Ag₂AuTaTe₄ [P-42m] | r2SCAN+rVV10 | calculated band gap: 1.26 eV
SrCa2Al2N4 [C2] | r2SCAN | calculated density: 3.69 g cm⁻³ | formation energy ΔEcp relative to the most competing phases: 17 meV/atom | cohesive energy Ec: 4.87 eV atom⁻¹
(001)-oriented Na₃Ba₂Ir₆B₆ surface [I4/mmm], alternate slab termination | r2SCAN+rVV10 | surface formation energy: 0.32 J m-2
Hf₅CuGe₃ [P6₃/mcm] | r2SCAN | bulk elastic modulus: 144 GPa
TiCoAs [Pnma] | r2SCAN | calculated density: 7.57 g cm⁻³ | formation energy ΔEcp relative to the most competing phases: 95 meV/atom | cohesive energy Ec: 4.86 eV atom⁻¹ | density of states at the Fermi level: 0.19 per eV per atom
(10-3)-oriented ZnSn₃O₇ surface [P2/m] | r2SCAN | surface formation energy: 1.11 J m-2
Li₂CN₂ (lithium carbodiimide) [I4/mmm] | r2SCAN | magnetic moment per atom: 0.00 μB/atom
BaBiO3 [P-1] | PBEsol | bulk elastic modulus: 65 GPa [experiment: BaBiO3 (C2/m): bulk modulus 157 GPa (high-pressure X-ray diffraction)]